With r²SCAN, we obtain for orthorhombic Sr2CdBi2 (Cmc21, #36) an E_f of -0.89 eV/atom.
With LDA, we obtain for hexagonal VIrPd (P63/mmc, #194) (remark: doubtful: it includes the strain energy of another functional's geometry) an E_f of -0.18 eV/atom.